Computed values

Q: What does PBE0-D3(BJ)/SMD//B3LYP-D4 with no outer waters give for the reaction of the [Au(C2O4)(H2O)2]⁺ cation with the C2O4²⁻ dianion in water to produce [Au(C2O4)2]⁻ plus 2 H2O (ligand, in any protonation state: oxalate) (remark: the same calculation in ωB97M-V/SMD missed its lab check; the method's mean absolute error on like measurements is 10.0 log units)?
A: The log10 of the stability constant at 25 °C is 29.4.

Task: estimate the PBE0-D3(BJ)/SMD//B3LYP-D4 with no outer waters result for the reaction [Fe(C3H2O4)(H2O)4] + C3H2O4²⁻ ⇌ [Fe(C3H2O4)2(H2O)2]²⁻ + 2 H2O in aqueous solution (ligand, in any protonation state: malonate) (remark: the same calculation in ωB97M-V/SMD missed its lab check; the method's mean absolute error on like measurements is 10.0 log units).
Answer: log10 of the stability constant at 25 °C 10.1

Q: What does ωB97M-V/SMD//B3LYP-D4 with 12 explicit outer waters give for the aqueous equilibrium [Co(H2O)6]³⁺ + C3H4N2 ⇌ [Co(C3H4N2)(H2O)5]³⁺ + H2O (ligand, in any protonation state: imidazole) (remark: this method missed its lab check; the method's mean absolute error on like measurements is 2.5 log units; a species may have a lower form)?
A: The log10 of the stability constant at 25 °C is 11.0 and the ΔG°_rxn(25 °C) is -62.6 kJ/mol.

Q: What does PBE0-D3(BJ)/SMD//B3LYP-D4 with no outer waters give for the conversion of [Ba(H2O)9]²⁺ to dissolved [Ba(HPO4)(H2O)7] in water with uptake of one HPO4²⁻ and loss of 2 H2O (ligand, in any protonation state: phosphate) (remark: the same calculation in ωB97M-V/SMD missed its lab check; the method's mean absolute error on like measurements is 10.0 log units)?
A: The log10 of the stability constant at 25 °C is 9.7.

Task: estimate the DLPNO-CCSD(T)/CBS//B3LYP-D4 plus ωB97M-V/SMD solvation with no outer waters result for the aqueous-phase ligand exchange equilibrium [Ir(H2O)6]³⁺ + C2H3N3 ⇄ [Ir(C2H3N3)(H2O)5]³⁺ + H2O (ligand, in any protonation state: 1,2,4-triazole) (remark: the same calculation in ωB97M-V/SMD missed its lab check; the method's mean absolute error on like measurements is 9.5 log units).
Answer: log10 of the stability constant at 25 °C 12.3

Task: estimate the ωB97M-V/SMD//B3LYP-D4 with no outer waters result for the binding of the C2H3O2⁻ anion to [Ba(H2O)9]²⁺ yielding [Ba(C2H3O2)(H2O)8]⁺ + H2O in water (ligand, in any protonation state: acetate) (remark: this method missed its lab check; the method's mean absolute error on like measurements is 9.3 log units).
Answer: log10 of the stability constant at 25 °C 2.9 and ΔG°_rxn(25 °C) -16.7 kJ/mol

Q: What does LC-ωPBE-D3(BJ)/SMD//B3LYP-D4 with no outer waters give for the aqueous-phase ligand exchange equilibrium [Ga(NH2OH)2(H2O)4]³⁺ + NH2OH ⇄ [Ga(NH2OH)3(H2O)3]³⁺ + H2O (ligand, in any protonation state: hydroxylamine) (remark: the same calculation in ωB97M-V/SMD missed its lab check; the method's mean absolute error on like measurements is 10.4 log units)?
A: The log10 of the stability constant at 25 °C is 5.4.

Q: What does PBE0-D3(BJ)/SMD//B3LYP-D4 with no outer waters give for the aqueous equilibrium [Ni(H2PO4)2(H2O)4] + H2PO4⁻ ⇌ [Ni(H2PO4)3(H2O)3]⁻ + H2O (ligand, in any protonation state: phosphate) (remark: the same calculation in ωB97M-V/SMD missed its lab check; the method's mean absolute error on like measurements is 10.0 log units)?
A: The log10 of the stability constant at 25 °C is 3.6.

Task: estimate the r2SCAN-D4/SMD//B3LYP-D4 with no outer waters result for the formation of [Ir(C2H8N2)(H2O)4]³⁺ from [Ir(H2O)6]³⁺ and C2H8N2 in aqueous solution with release of 2 H2O (ligand, in any protonation state: ethylenediamine) (remark: the same calculation in ωB97M-V/SMD missed its lab check; the method's mean absolute error on like measurements is 10.1 log units).
Answer: log10 of the stability constant at 25 °C 35.6

Q: What does r2SCAN-D4/SMD//B3LYP-D4 with no outer waters give for the reaction [Ti(H2O)6]³⁺ + H2PO4⁻ ⇌ [Ti(H2PO4)(H2O)5]²⁺ + H2O in aqueous solution (ligand, in any protonation state: phosphate) (remark: the same calculation in ωB97M-V/SMD missed its lab check; the method's mean absolute error on like measurements is 10.1 log units)?
A: The log10 of the stability constant at 25 °C is 10.6.

Task: estimate the r2SCAN-D4/SMD//B3LYP-D4 with 12 explicit outer waters result for the reaction [Fe(H2O)6]³⁺ + C8H4O4²⁻ ⇌ [Fe(C8H4O4)(H2O)4]⁺ + 2 H2O in aqueous solution (ligand, in any protonation state: phthalate) (remark: the same calculation in ωB97M-V/SMD missed its lab check; the method's mean absolute error on like measurements is 2.9 log units).
Answer: log10 of the stability constant at 25 °C 8.6

Task: estimate the r2SCAN-D4/SMD//B3LYP-D4 with no outer waters result for the formation of [Co(C10H8N2)(H2O)4]²⁺ from [Co(H2O)6]²⁺ and C10H8N2 with release of 2 H2O in aqueous solution (ligand, in any protonation state: 2,2′-bipyridine) (remark: the same calculation in ωB97M-V/SMD missed its lab check; the method's mean absolute error on like measurements is 10.1 log units).
Answer: log10 of the stability constant at 25 °C 11.5